B4C (Cm), interstitial Ta | r2SCAN | distance from the Ta atom to its nearest neighbour, C (charge +3) 1.97 Å | distance from the Ta atom to its nearest neighbour, C (charge +1) 2.00 Å | distance from the Ta atom to its nearest neighbour, B (charge 0) 2.01 Å | distance from the Ta atom to its nearest neighbour, B (charge -1) 2.07 Å | distance from the Ta atom to its nearest neighbour, B (charge -3) 2.04 Å
4H-SiC (P63mc), interstitial Ta | DD-RSH-CAM | distance from the Ta atom to its nearest neighbour, C (charge -1) 2.20 Å